Calculated properties

Formula & System & Functional & Remark & Mixing enthalpy ΔH_mix with respect to MoS2 and WS2 in the same 2D structure [meV/atom] \\
\hline
ordered Mo0.75W0.25S2 & ultrathin sheet & HSE06 & doubtful: it includes the strain energy of another functional's geometry & -1.649 \\
MoWS4 & sheet & HSE06 & doubtful: it includes the strain energy of another functional's geometry & -2.203 \\